Computed values

Compound, Symmetry, Case, Method, Remark, Result
Li₂Ti₃TaO₈, P4₃32, -, DFT-r2SCAN, -, νH 0.297; longitudinal sound speed in the polycrystalline material 6.556 km/s; vt (polycrystal) 3.523 km/s; Debye temperature from elastic constants 528.7 K
CaZnCdWO₆, R3, -, B3PW91, -, calculated band gap 4.68 eV
ordered Mg₀.₅Zn₀.₅S₀.₂₅Se₀.₅Te₀.₂₅, Amm2, -, DFT-HSE06, -, calculated band gap 1.94 eV
Ga₄CO₄, Cmc2₁, -, SevenNet-l3i5 (machine-learned potential), -, Voigt–Reuss–Hill shear modulus 44.21 GPa; isotropic Young's modulus in the Voigt–Reuss–Hill (VRH) scheme 116.2 GPa; νH 0.314; longitudinal sound speed in the polycrystalline material 5.934 km/s; vt (polycrystal) 3.092 km/s; Debye temperature from elastic constants 425.8 K
TiSi₂O₆, C2, sheared by +1.8% between the [001] and [010] axes, DFT-r2SCAN, -, mh* (harmonic average over directions) 2.658 m0; E_strain 0.317 meV per atom; shear stress 0.409 GPa
LiMgPdSn, F4̄3m, -, DFT-PBEsol, -, average DOS within approximately ±0.4 eV of the Fermi level 0.296 states/eV per atom
Na₃BiSe₄, Cmmm, -, DFT-PBEsol, -, V/N 25.1 A^3/atom
SmRh₃B, Pm3̄m, -, DFT-PBEsol, -, magnetic moment per atom 0.95 Bohr magnetons per atom
SrCuSi, P6₃/mmc, -, DFT (LDA), doubtful: it includes the strain energy of another functional's geometry, heat of formation -0.36 eV per atom
Ni₂Ag₂In₅Bi, P3m1, -1.5% biaxial strain parallel to (0001), r2SCAN+rVV10, doubtful, E_strain 3.504 meV per atom
Ga3Te4, C2/m, -, DFT-PBEsol, -, heat of formation -0.19 eV per atom
Cu₂HgSnS₄, I4̄2m, -2% biaxial strain parallel to (001), PBEsol+D3(BJ), -, E_strain 3.524 meV per atom; average in-plane stress (tensile positive) -1.378 GPa
ordered In₀.₂₅Ga₀.₇₅P₀.₅As₀.₅, R3m, -, DFT-r2SCAN, -, heat of formation -0.42 eV per atom
CsMg2Cd2As3, P4mm, -, DFT-PBEsol, -, bulk elastic modulus 30 GPa
Ta₃SnO₈, P2, -, DFT-PBEsol, -, average DOS within approximately ±0.4 eV of the Fermi level 0.370 states/eV per atom
Ni3Pd3Sn2, P21/m, +1.5% shear strain between [001] and [010], vdW-DF2, -, average DOS within approximately ±0.4 eV of the Fermi level 0.671 states/eV per atom
Co4SiGe, Pmn21, -, r2SCAN+rVV10, -, heat of formation -0.18 eV per atom
TaNbO5, Pm, +2.4% biaxial strain in the (001) plane, DFT (LDA), doubtful, electron band mass 0.40 m0
TaGe, Immm, -, WC, -, average DOS within approximately ±0.2 eV of the Fermi level 0.229 states/eV per atom; average vF 4.027 10⁵ m/s
Ba₃GeAlSn₂, Imm2, uniaxial strain ε = -1.5% along [100], r2SCAN+D3(BJ), -, average DOS within approximately ±0.2 eV of the Fermi level 0.476 states/eV per atom; E_strain 1.672 meV per atom; axial stress under uniaxial loading (tensile positive) -0.982 GPa
BaSrCrNbO₆, F4̄3m, "AFM, alternating (111) planes", DFT-PBEsol, -, V/N 12.4 A^3/atom
MgYPd₄SnPb, C2/m, at 10 gigapascals, DFT-r2SCAN, -, average DOS within approximately ±0.4 eV of the Fermi level 0.385 states/eV per atom
Ti₂CoNiSi₂, R3m, -, DFT-r2SCAN, -, stiffness matrix element C33 207.6 GPa; stiffness matrix element C44 45.40 GPa; νH 0.355; longitudinal sound speed in the polycrystalline material 6.531 km/s; vt (polycrystal) 3.096 km/s; Debye temperature from elastic constants 425.3 K
Nb₂TiTa₂C₅, R3m, -, SevenNet-l3i5 (machine-learned potential), -, bulk elastic modulus 290 GPa